First-principles data

Q: What does DFT (PBE) give for KCuF2 (P4/mmm) (remark: doubtful)?
A: The density of states within about 0.2 eV of the Fermi level is 0.179 states/eV per atom.

Task: estimate the DFT-LDA result for LiOsO3 (R-3c).
Answer: density of states within about 0.2 eV of the Fermi level 0.530 states/eV per atom

Task: estimate the DFT (PBE) result for PtNiGe2 (Pmc21) (-1% uniaxial strain along [001]).
Answer: density of states within about 0.2 eV of the Fermi level 0.309 states/eV per atom, energy relative to the unstrained cell 0.657 meV/atom and uniaxial stress, positive in tension -1.380 GPa

Q: What does DFT (PBEsol) give for NaTiNBr (R3m) (-1% biaxial strain in the (11-20) plane)?
A: The density of states within about 0.2 eV of the Fermi level is 0.417 states/eV per atom, the mean Fermi velocity is 1.846 10⁵ m/s, the spin polarisation near the Fermi level is 26.25 %, the largest spin moment on one atom is 0.689 μB, the energy relative to the unstrained cell is 1.768 meV/atom and the mean in-plane stress, positive in tension is -1.634 GPa.

Task: estimate the LAK result for VMo2S3Se3 (P3m1) (same cell size and shape as NbMo2S3Se3).
Answer: density of states within about 0.2 eV of the Fermi level 0.127 states/eV per atom, spin polarisation near the Fermi level -52.63 % and largest spin moment on one atom 1.003 μB

Q: What does r2SCAN meta-GGA give for Hf4TaC5 (R-3m)?
A: The density of states within about 0.2 eV of the Fermi level is 0.182 states/eV per atom.

Q: What does DFT-LDA give for PbCuS2 (P4/mmm) (same cell size and shape as PbCuSe2)?
A: The density of states within about 0.2 eV of the Fermi level is 0.674 states/eV per atom and the mean Fermi velocity is 4.455 10⁵ m/s.

Task: estimate the r2SCAN meta-GGA result for cubic NbN (remark: doubtful).
Answer: density of states within about 0.2 eV of the Fermi level 0.433 states/eV per atom

Q: What does DFT (PBE) give for In5Sn (R32)?
A: The density of states within about 0.2 eV of the Fermi level is 0.459 states/eV per atom.

Task: estimate the r2SCAN meta-GGA result for Ga2PSb (P4/mmm) (same cell size and shape as In2PSb).
Answer: density of states within about 0.2 eV of the Fermi level 0.650 states/eV per atom and mean Fermi velocity 7.259 10⁵ m/s

Q: What does DFT (PBEsol) give for Ru3Ir2Co (C2/m) (ε_biax = -0.5% in the (100) plane)?
A: The density of states within about 0.2 eV of the Fermi level is 1.026 states/eV per atom, the spin polarisation near the Fermi level is 1.02 %, the largest spin moment on one atom is 0.354 μB, the energy relative to the unstrained cell is 1.484 meV/atom and the mean in-plane stress, positive in tension is -3.566 GPa.

Task: estimate the DFT (PBE) result for ZrTiSi2 (Pmc21).
Answer: density of states within about 0.2 eV of the Fermi level 0.306 states/eV per atom

Q: What does WC give for Mn2Te3 (R-3c) (+1.6% biaxial strain in the (0001) plane, other dimensions held)?
A: The density of states within about 0.2 eV of the Fermi level is 0.722 states/eV per atom and the largest spin moment on one atom is 2.956 μB.

Q: What does DFT-LDA give for Ag2IBr (P4/mmm) (remark: doubtful)?
A: The density of states within about 0.2 eV of the Fermi level is 0.070 states/eV per atom.

Q: What does DFT (PBEsol) give for AuCu3-type ThSn3?
A: The density of states within about 0.2 eV of the Fermi level is 0.752 states/eV per atom, the shear modulus (Hill average) is 36.81 GPa, the Young's modulus (Hill average) is 95.55 GPa, the elastic constant C11 is 111.0 GPa, the elastic constant C12 is 62.64 GPa and the elastic constant C44 is 48.77 GPa.

Task: estimate the DFT (PBEsol) result for PaN (Fm-3m).
Answer: density of states within about 0.2 eV of the Fermi level 0.627 states/eV per atom, shear modulus (Hill average) 95.43 GPa, Young's modulus (Hill average) 252.9 GPa, elastic constant C11 465.9 GPa, elastic constant C12 128.7 GPa and elastic constant C44 63.94 GPa

Task: estimate the vdW-DF-C09 result for In2O (Pn-3m).
Answer: density of states within about 0.2 eV of the Fermi level 0.562 states/eV per atom, elastic constant C11 61.45 GPa, elastic constant C12 42.75 GPa and elastic constant C44 -12.29 GPa

Q: What does AM05 give for RhCuAl4 (I422) ([110] axis strained uniaxially by -2%)?
A: The density of states within about 0.2 eV of the Fermi level is 0.366 states/eV per atom, the energy relative to the unstrained cell is 2.704 meV/atom and the uniaxial stress, positive in tension is -3.032 GPa.

Task: estimate the r2SCAN meta-GGA result for GeTi2SnS6 (P4/mmm).
Answer: density of states within about 0.2 eV of the Fermi level 0.251 states/eV per atom

Task: estimate the PBE+D3 result for CdIn (Pmmn).
Answer: density of states within about 0.2 eV of the Fermi level 0.428 states/eV per atom

Task: estimate the DFT (PBEsol) result for Pt2Ni2SiGe3 (Pm) (+0.5% uniaxial strain along [001]).
Answer: density of states within about 0.2 eV of the Fermi level 0.368 states/eV per atom, energy relative to the unstrained cell 0.131 meV/atom and uniaxial stress, positive in tension 0.608 GPa

Task: estimate the DFT (PBEsol) result for IrCo2Pt (I-4m2) (+1% equibiaxial strain in (100), other strain components zero).
Answer: density of states within about 0.2 eV of the Fermi level 1.527 states/eV per atom, mean Fermi velocity 2.645 10⁵ m/s, spin polarisation near the Fermi level -5.11 %, largest spin moment on one atom 1.477 μB, energy relative to the unstrained cell 4.369 meV/atom and mean in-plane stress, positive in tension 5.556 GPa

Task: estimate the DFT (PBEsol) result for an atomically thin sheet of HfTaSe4 (+2% in-plane uniaxial strain perpendicular to the shortest lattice vector).
Answer: density of states within about 0.2 eV of the Fermi level 0.380 states/eV per atom

Task: estimate the DFT (PBE) result for Na2TaOsO6 (R-3).
Answer: density of states within about 0.2 eV of the Fermi level 0.436 states/eV per atom

Task: estimate the revTPSS result for Pb2CoZnO4 (P4/mmm).
Answer: density of states within about 0.2 eV of the Fermi level 0.417 states/eV per atom, spin polarisation near the Fermi level -61.48 % and largest spin moment on one atom 1.709 μB

Q: What does DFT (PBEsol) give for orthorhombic PtSi (Pnma)?
A: The density of states within about 0.2 eV of the Fermi level is 0.232 states/eV per atom, the shear modulus (Hill average) is 75.03 GPa and the Young's modulus (Hill average) is 199.6 GPa.

Task: estimate the DFT (PBEsol) result for NiCoO2 (R-3m) (on the lattice of PtCoO2) (remark: doubtful).
Answer: density of states within about 0.2 eV of the Fermi level 0.821 states/eV per atom and spin polarisation near the Fermi level -26.27 %

Task: estimate the r2SCAN meta-GGA result for Y2Ag5Al (R-3m).
Answer: density of states within about 0.2 eV of the Fermi level 0.541 states/eV per atom

Task: estimate the DFT (PBEsol) result for SrCaRu2O6 (I-42m) ([100] axis strained uniaxially by -2%).
Answer: density of states within about 0.2 eV of the Fermi level 0.894 states/eV per atom

Task: estimate the DFT (PBE) result for IrCo2Si6 (P-3m1).
Answer: density of states within about 0.2 eV of the Fermi level 0.313 states/eV per atom

Q: What does optB88-vdW give for Hf2CS2 (I4/mmm)?
A: The density of states within about 0.2 eV of the Fermi level is 0.092 states/eV per atom.

Q: What does revPBE give for MgPt2 (Fd-3m) (same cell size and shape as NaPt2) (remark: doubtful)?
A: The density of states within about 0.2 eV of the Fermi level is 0.701 states/eV per atom.